Simulation summary

compound	space group	theory	remark	result
Ge3Te2Se	P-3m1	r2SCAN+rVV10	-	density 6.21 g/cm³; energy above competing phases 64 meV/atom; cohesive energy 3.38 eV/atom
Rh(111) [Fm-3m] contact to MgSb2O6(101) [P42/mnm]	-	r2SCAN+rVV10 with HSE06 band edges	this method failed a lab check: a barrier's change between two metals on one substrate	electron barrier 0.549 eV; hole barrier 2.72 eV